Simulation summary

Q: What does r2SCAN give for a neutral Se vacancy in KLiSe (P4/nmm) (Se-rich)?
A: The unrelaxed E$_{form}$ is 5.09 eV and the change in total magnetic moment is 0.0 μ_B.

Q: What does r2SCAN give for neutral v$_{\mathrm{Ga}}$ in Sc$_3$Mn$_2$Ga$_9$ (Immm) (Ga-rich growth conditions, 8l position at fractional coordinates 0, 0.29, 0.14)?
A: The unrelaxed E$_{form}$ is 1.52 eV and the change in total magnetic moment is 0.2 μ_B.